P absorbed interstitially just under the (111) surface of Rh, 1.8 P atoms/nm², lowest-energy site 2.15–4.3 Å below the surface / rev-vdW-DF2 / frequency ν of the softest of the three localized P modes with the host held fixed 449 1/cm / P local vibrational mode (LVM) frequency, middle of three, host frozen 451 1/cm / highest of three vibrational eigenfrequencies with only the P atom free to move 491 1/cm